Computed values

Task: estimate the r2SCAN+rVV10 result for neutral antisite P on the Fe sublattice (P_Fe) in Ta₄FeP (tantalum iron phosphide) (space group P4/mcc, tetragonal) (cell size N_atoms = 24).
Answer: density of states within about 0.4 eV of the Fermi level 0.665 states/eV per atom

Q: What does PBEsol give for intermetallic AgSn (space group P6₃/mmc, hexagonal)?
A: The density of states within about 0.4 eV of the Fermi level is 0.356 states/eV per atom.

Task: estimate the WC result for Sb substituting for Co in L10 CoPt (space group P4/mmm) (1 in 16).
Answer: density of states within about 0.4 eV of the Fermi level 1.153 states/eV per atom, spin polarisation near the Fermi level -60.75 % and largest spin moment on one atom 1.944 μB

Task: estimate the HSE06+D3(BJ) result for a neutral S vacancy (site 6 of 7) in Nb2Mo2S7Se (space group Pm) (24-atom cell).
Answer: density of states within about 0.4 eV of the Fermi level 0.302 states/eV per atom

Q: What does BLYP give for In at the Ag position (In_Ag) in intermetallic Au₂Ag (space group Fddd, orthorhombic) (sublattice concentration 1/8)?
A: The density of states within about 0.4 eV of the Fermi level is 0.267 states/eV per atom.

Q: What does LDA give for a neutral H interstitial in CoNi3Ge2Si2 (space group Amm2) (32-atom cell)?
A: The density of states within about 0.4 eV of the Fermi level is 0.246 states/eV per atom.

Task: estimate the PBEsol result for a neutral Sr self-interstitial (Srᵢ) in intermetallic SrPtNiGa₂ (space group P4/nmm, tetragonal) (cell size N_atoms = 30).
Answer: density of states within about 0.4 eV of the Fermi level 0.529 states/eV per atom

Task: estimate the r2SCAN result for a neutral vacant S site (Va_S) (next to 2 Fe, 1 Rh and 1 S) in FeRhS₄ (iron rhodium sulfide) (space group P2₁/c, monoclinic) (cell size N_atoms = 24).
Answer: density of states within about 0.4 eV of the Fermi level 0.419 states/eV per atom

Task: estimate the r2SCAN result for a neutral vacant Mn site (Va_Mn) in intermetallic MnPt₄Pd₃ (space group I4/mmm, tetragonal) (cell size N_atoms = 32).
Answer: density of states within about 0.4 eV of the Fermi level 1.105 states/eV per atom, spin polarisation near the Fermi level 3.09 %, net spin moment of the cell 18.4 μB and largest spin moment on one atom 4.178 μB

Q: What does r2SCAN give for neutral antisite Zr on the Pd sublattice (Zr_Pd) in intermetallic ZrPdIn₂ (space group P4/mmm, tetragonal) (cell size N_atoms = 32)?
A: The density of states within about 0.4 eV of the Fermi level is 0.459 states/eV per atom.

Task: estimate the WC result for W at the Ni position (W_Ni) in L12 Ni₃Fe (sublattice concentration 1/24).
Answer: density of states within about 0.4 eV of the Fermi level 0.936 states/eV per atom, spin polarisation near the Fermi level -52.99 %, net spin moment of the cell 34.57 μB and largest spin moment on one atom 2.817 μB

Task: estimate the HISS result for Au8In (space group I4/mmm).
Answer: density of states within about 0.4 eV of the Fermi level 0.248 states/eV per atom

Q: What does PBEsol give for Ag at the Ir position (Ag_Ir) (8-fold site) in intermetallic Hf₄Ir₃Cu (space group I4/mmm, tetragonal) (sublattice concentration 1/12)?
A: The density of states within about 0.4 eV of the Fermi level is 0.642 states/eV per atom.

Q: What does PBEsol give for Cu at the Si position (Cu_Si) in Mn5Si3-type Ti₅Si₃ (8.33% Cu substitution)?
A: The density of states within about 0.4 eV of the Fermi level is 0.746 states/eV per atom.

Q: What does BEEF-vdW give for Li at the Cu position (Li_Cu) in intermetallic La₂Pd₃CuAl₄ (space group P4̄m2, tetragonal) (sublattice concentration 1/4)?
A: The density of states within about 0.4 eV of the Fermi level is 0.717 states/eV per atom.

Q: What does HISS give for In at the Bi position (In_Bi) in Zr₆Bi₂As (zirconium bismuth arsenide) (space group P31m, trigonal) (sublattice concentration 1/6)?
A: The density of states within about 0.4 eV of the Fermi level is 0.500 states/eV per atom.

Task: estimate the HSE06 result for a neutral O vacancy (site 2 of 3) in KLaFe2O6 (space group P4/mmm) (40-atom cell).
Answer: density of states within about 0.4 eV of the Fermi level 0.062 states/eV per atom, spin polarisation near the Fermi level 99.59 %, net spin moment of the cell 34 μB and largest spin moment on one atom 3.857 μB

Q: What does HSE06 give for Pb at the In position (Pb_In) (6-fold site) in InSe (indium selenide) (space group Pmmn, orthorhombic) (sublattice concentration 1/12)?
A: The density of states within about 0.4 eV of the Fermi level is 0.134 states/eV per atom.

Task: estimate the r2SCAN result for La6GeTe3S2 (space group C2/m).
Answer: density of states within about 0.4 eV of the Fermi level 0.460 states/eV per atom

Q: What does PBEsol give for a neutral vacant La site (Va_La) in intermetallic LaYGa₂ (space group P4/mmm, tetragonal) (cell size N_atoms = 32)?
A: The density of states within about 0.4 eV of the Fermi level is 0.586 states/eV per atom.

Task: estimate the HSE06 result for intermetallic Sr₃AuSn₃ (space group P1̄, triclinic).
Answer: density of states within about 0.4 eV of the Fermi level 0.245 states/eV per atom

Q: What does HSE06 give for a neutral B interstitial defect (Bᵢ) in SrYPt₂P₂ (strontium yttrium platinum phosphide) (space group P3̄m1, trigonal) (cell size N_atoms = 24)?
A: The density of states within about 0.4 eV of the Fermi level is 0.258 states/eV per atom.

Q: What does r2SCAN give for Zn at the Al position (Zn_Al) (next to 3 Ni) in intermetallic CoNiAl₆ (space group P6̄m2, hexagonal) (4.17% Zn substitution)?
A: The density of states within about 0.4 eV of the Fermi level is 0.284 states/eV per atom.

Q: What does r2SCAN+rVV10+SOC give for As at the Ge position (As_Ge) in Mg₂YCu₂Ge₂ (magnesium yttrium copper germanide) (space group R3̄m, rhombohedral) (sublattice concentration 1/14)?
A: The density of states within about 0.4 eV of the Fermi level is 0.202 states/eV per atom.